DFT results

(10-11)-oriented chromium arsenide surface (space group P6_3/mmc, hexagonal) / r2SCAN / surface energy σ: 1.40 J m-2
(0001)-oriented Zr3W2N6 surface (space group R-3m, rhombohedral) / r2SCAN / surface energy σ: 0.05 J m-2